{"formula": "tetragonal ordered InP0.5As0.5", "sg": "#115", "case": "+2% uniaxial strain along [001], other dimensions held", "xc": "SevenNet-l3i5+D3(BJ) (machine-learned potential)", "lowest zone-center optical phonon frequency (negative if imaginary) [cm^-1]": 62.62}
{"formula": "trigonal AlIn5N6", "sg": "#156", "case": "-0.75% biaxial strain in the (0001) plane", "xc": "PET-MAD-S 1.6 (machine-learned potential)", "ΔE vs. the undeformed cell [meV atom⁻¹]": 1.406, "average in-plane stress (σ_xx + σ_yy)/2 (tensile > 0) [GPa]": -2.072}
{"formula": "carbon", "case": "nanosheet, +1% uniaxial strain in its plane, at right angles to a shortest lattice vector", "xc": "DFT-PBE", "remark": "doubtful: the k-mesh, or the interpolation on it, may be too coarse", "ΔE vs. the undeformed cell [meV atom⁻¹]": 1.710, "σ_2D (uniaxial, tensile positive) [N/m]": 2.903}
{"formula": "Sn2Ge3Si3", "sg": "Cm", "xc": "GFN1-xTB (tight binding)", "remark": "without LO-TO splitting", "ω_max(Γ) [cm^-1]": 449}
{"formula": "rhombohedral NbGaCs4Br12", "sg": "#166", "case": "+0.5% uniaxial strain along [1-100]", "xc": "DFT-PBE", "average transverse strain [%]": -0.141}
{"formula": "monoclinic tantalum pentoxide", "sg": "#12", "xc": "PET-OMat-S (machine-learned potential)", "lowest zone-center optical phonon frequency (negative if imaginary) [cm^-1]": 91.35}
{"formula": "monoclinic ordered NbAs0.5P0.5", "sg": "#9", "case": "+1.6% biaxial strain in the (001) plane", "xc": "DFT-r2SCAN", "ΔE vs. the undeformed cell [meV atom⁻¹]": 8.475, "average in-plane stress (σ_xx + σ_yy)/2 (tensile > 0) [GPa]": 5.203}
{"formula": "wurtzite InAs", "sg": "P63mc", "xc": "PBEsol+D3(BJ)", "lowest zone-center optical phonon frequency (negative if imaginary) [cm^-1]": 36.71}
{"formula": "tetragonal TiZrSr2O6", "sg": "#87", "xc": "rigid-ion Morse (force field)", "atomic volume [Å³ per atom]": 13.1}
{"formula": "trigonal NbHf4CrN6", "sg": "#164", "xc": "HSEsol", "theoretical energy gap [eV]": 0.00}
{"formula": "EuNi2As2", "sg": "I4/mmm", "case": "-1.6% biaxial strain in the (001) plane", "xc": "DFT-PBE", "largest atomic spin magnetic moment [Bohr magnetons]": 6.468, "ΔE vs. the undeformed cell [meV atom⁻¹]": 3.948, "average in-plane stress (σ_xx + σ_yy)/2 (tensile > 0) [GPa]": -2.205}
{"formula": "diamond cubic silicon", "sg": "#227", "observed": "shear modulus = 66.2 GPa, Young's modulus = 179 GPa (single crystal, 298 K, whisker), Poisson's ratio = 0.27 (diamond, single crystal, 300 K), Knoop hardness = 1150 kgf/mm², or 11.28 GPa (cubic, 298 K), longitudinal speed of sound = 8.43 km/s (approximate)", "xc": "MACE-MPA-0 (machine-learned potential)", "polycrystalline shear modulus in the Voigt-Reuss-Hill approximation [GPa]": 49.18, "VRH Young's modulus [GPa]": 124.0, "total energy per atom referenced to the hexagonal diamond (lonsdaleite) phase [meV atom⁻¹]": 2.89, "Poisson's ratio ν_H in the Hill approximation": 0.261, "empirically predicted hardness H_V [GPa]": 7.426, "speed of sound (longitudinal, polycrystalline) [km/s]": 8.158}
{"formula": "trigonal ordered Ga0.5Al0.5N", "sg": "#156", "case": "+1.5% biaxial strain in the (0001) plane", "xc": "vdW-DF2", "hole effective mass (harmonic mean over directions) [m_0]": 0.625}
{"formula": "tetragonal NbHfC2", "sg": "#123", "case": "+3% biaxial strain in the (001) plane", "xc": "DFT-PBEsol", "atomic volume [Å³ per atom]": 12.1}
{"formula": "tetragonal InSc2YN4", "sg": "#139", "xc": "MACE-MPA-0 (machine-learned potential)", "remark": "without LO-TO splitting", "ω_max(Γ) [cm^-1]": 543}
{"formula": "monoclinic ordered Ta0.25Nb0.75O2", "sg": "#10", "xc": "DFT-PBEsol", "lattice parameter a [Å]": 4.928, "unit cell dimension b [Å]": 2.880, "unit cell dimension c [Å]": 9.865, "ρ_calc [g/cm^3]": 6.968, "nearest-neighbor distance averaged over all atoms [Å]": 1.998, "conventional-cell β [deg]": 90.05}
{"formula": "trigonal In3P2As", "sg": "#156", "xc": "MACE-MPA-0 (machine-learned potential)", "atomic volume [Å³ per atom]": 27.6}
{"formula": "hexagonal Au2Y", "sg": "#191", "case": "at 3 GPa", "xc": "DFT-PBEsol", "bulk modulus B_0 [GPa]": 117}
{"formula": "tetragonal TaRuBa2O6", "sg": "#123", "xc": "PET-OMat-S (machine-learned potential)", "bulk modulus B_0 [GPa]": 158}
{"formula": "cubic iron monoaluminide", "sg": "#221", "case": "-1% biaxial strain in the (110) plane", "xc": "DFT-PBEsol", "remark": "doubtful", "strain perpendicular to the (110) plane [%]": 0.565}
{"formula": "hexagonal MoHfN2", "sg": "#174", "xc": "TPSS", "remark": "doubtful: it includes the strain energy of another functional's geometry", "ΔH_f [eV/atom]": -1.07}
{"formula": "hexagonal AlNi4Si", "sg": "#187", "xc": "SevenNet-l3i5 (machine-learned potential)", "atomic volume [Å³ per atom]": 11.2}
{"formula": "ordered GeS0.5Se0.5", "case": "nanosheet", "xc": "DFT (LDA)", "remark": "without LO-TO splitting", "ω_max(Γ) [cm^-1]": 308}
{"formula": "tetragonal Ge2HfTiO6", "sg": "#107", "case": "at 6 GPa", "xc": "DFT-PBEsol", "electron effective mass [m_0]": 0.44}
{"formula": "tetragonal ordered AlAs0.5Sb0.5", "sg": "#115", "xc": "DFT-PBEsol", "ΔH_f [eV/atom]": -0.25}
{"formula": "cubic SnNiAg2", "sg": "#225", "case": "at 6 GPa", "xc": "r²SCAN+rVV10", "atomic volume [Å³ per atom]": 15.8}
{"formula": "hexagonal Nb3GeS4O", "sg": "#187", "xc": "DFT-PBE", "ρ_calc [g/cm^3]": 4.734, "nearest-neighbor distance averaged over all atoms [Å]": 2.347, "lattice parameter a [Å]": 7.376, "unit cell dimension c [Å]": 3.690, "Nb-site bond length averaged over the 5 nearest neighbours [Å]": 2.572}
{"formula": "monoclinic Nb2Ta2HfC5", "sg": "#8", "xc": "PET-OMAD-S (machine-learned potential)", "ΔH_f [eV/atom]": -0.75}
{"formula": "Co3NiTe4", "sg": "P2/m", "case": "on the lattice of Co3PdTe4", "xc": "DFT (LDA)", "net spin moment [μB per atom]": 0.00}
{"formula": "laffittite (HgAgAsS3)", "case": "+1% biaxial strain in the (001) plane, other dimensions held", "xc": "PET-OMat-S (machine-learned potential)", "ΔE vs. the undeformed cell [meV atom⁻¹]": 1.128, "average in-plane stress (σ_xx + σ_yy)/2 (tensile > 0) [GPa]": 0.750}
{"formula": "monoclinic manganese(II) bromide", "sg": "#12", "case": "+1.6% biaxial strain in the (001) plane, other dimensions held", "xc": "rVV10", "net spin moment [μB per atom]": 0.00}
{"formula": "tetragonal MoCSi", "sg": "#107", "case": "+1.6% biaxial strain in the (001) plane", "xc": "PET-OMat-S (machine-learned potential)", "atomic volume [Å³ per atom]": 12.9}